Calculated properties

According to BEEF-vdW on rev-vdW-DF2 geometries, an ordered monolayer of the carboxylic acid C3H6O2 (R-COOH → RCOO* + H*, R = ethyl, H* on a surface anion) on clean monoclinic HfO$_{2}$(001) (2.53 × 10¹⁴ molecules/cm², 2 per cell) (remark: not checked against measurements; includes a rearrangement of the surface) has a reaction energy per molecule relative to the uncoated surface and gas-phase molecules (negative = favorable) of -2.20 eV. At the r²SCAN+rVV10 level, one molybdenum atom on a suspended hexagonal BN single layer with one nitrogen monovacancy (at the transition state for crossing the sheet) shows a height relative to the layer mid-plane (negative below) of 0.64 angstrom, a net Bader charge of Mo of 0.84 e, a Hirshfeld moment on Mo of 1.19 μB, a total magnetisation of 1 μB, a d$_{min}$(Mo–B) of 1.92 angstrom and a d$_{min}$(Mo–N) of 1.97 angstrom. At the transition-state theory on r²SCAN+rVV10 (no better than guessing on published processes) level, the initial uptake of bis(cyclopentadienyl)dihydridomolybdenum with no inhibitor on bare C54-TiSi2(001) versus amorphous SiO2 with 4.1 OH per nm² (precursor at 10 Pa) (remark: this method missed its lab check on sticking probabilities; first steps on ideal surfaces, not a film's selectivity; one patch of a glass that a learned potential made; the limits are for a further step that takes 1 s or no time; the slab has a lower form; this approach missed its lab check on selectivity; uptake on SiO2 may be too high; uptake on TiSi2(001) may be too high) shows a lower limit of log10 of the uptake rate on TiSi$_{2}$(001) over that on SiO$_{2}$ at 150 °C of 0.0, a lower limit of log10 of the uptake rate on TiSi$_{2}$(001) over that on SiO$_{2}$ at 250 °C of 4.7, an upper limit of the common logarithm of the ratio of the uptake rate on the (001) surface of TiSi$_{2}$ to that on SiO$_{2}$ at 150 °C of 7.5 and an upper limit of the common logarithm of the ratio of the uptake rate on the (001) surface of TiSi$_{2}$ to that on SiO$_{2}$ at 250 °C of 6.9. At the LAK on r²SCAN geometries level, an O atom (bonded to 2 Ga; 3.35 Å from the defect) at interstitial H (charge -1; as H on metal; nearest metals Ga at 1.6 Å, In at 2.4 Å, Zn at 2.9 Å, Ga at 2.9 Å and Ga at 3.0 Å) in amorphous multicomponent oxide with In, Ga and Zn cations in a mole ratio of 1:3:6 (remark: such values missed their lab check; a learned potential made the glass; usually not the lowest form at this charge; the sign means little, as η is near 1) shows a ¹⁷O quadrupole coupling constant (C_Q) of 4.77 MHz.